Calculated properties

| compound | case | theory | remark | result |
|---|---|---|---|---|
| unmodified AlN (10-10) surface | ordered monolayer of the thiol C12H26S (R-SH → RS* + H*, R = dodecyl, H* on a surface anion), 3.24 × 10¹⁴ molecules/cm², 1 per cell | rev-vdW-DF2 | this kind of calculation missed its lab check | monolayer thickness (from the uncoated surface's top atom to the molecules', not counting H) 11.5 Å |
| reaction 2 NiCp(NO)(g) + 2 SiHCl3(g) + H2(g) → Ni2Si(s) + SiCl4(g) + 2 CpH(g) + 2 NO(g) + 2 HCl(g) | - | r²SCAN+rVV10//rev-vdW-DF2 | this method missed its lab check, putting depositions too far uphill | electronic reaction energy 1.62 eV; reaction free energy with each gas at 1 bar (200 °C) 0.18 eV; reaction free energy with each gas at 1 bar (300 °C) -0.12 eV; reaction free energy with each gas at 1 bar (400 °C) -0.42 eV |
| a-TiO2 (4.1 OH/nm²) | reaction O-[C3H9Si]* + Hf(NMe2)4 → O-Hf(NMe2)3* + [C3H9Si]NMe2 (Hf(NMe2)4 = tetrakis(dimethylamido)hafnium) at a full inhibitor layer of (dimethylamino)trimethylsilane (bound by SiMe3(NMe2) + H* → SiC3H9* + C2H7N; 3.4 per nm²), lateral cell area 1.46 nm², under 10 Pa of gas | transition-state theory on HSE06-D3(BJ)//r²SCAN+rVV10 | not checked against measurements; from a constrained structure, not a true saddle; one patch of a glass that a learned potential made; with estimated vibrations | log10 of the net rate per site in s⁻¹, ignoring competing reactions (150 °C) -17.2; log10 of the net rate per site in s⁻¹, ignoring competing reactions (250 °C) -15.1; log10 of the net rate per site in s⁻¹, ignoring competing reactions (350 °C) -13.6 |
| bare Mo(110) slab | bis(tert-butylimido)bis(dimethylamido)molybdenum adsorbed on a full inhibitor layer of trimethoxy(propyl)silane (bound by Si(nPr)(OMe)3 → SiC5H13O2* + CH2O* + ½ H2; 2.0 per nm²), surface cell area 1.54 nm² | transition-state theory on r²SCAN+rVV10 | not checked against measurements; with estimated vibrations | Arrhenius activation energy of molecular desorption (250 °C) 0.79 eV; log10 of the prefactor of molecular desorption in s⁻¹ (250 °C) 19.7; log10 of the rate constant of molecular desorption in s⁻¹ (150 °C) 10.3; log10 of the rate constant of molecular desorption in s⁻¹ (250 °C) 12.1 |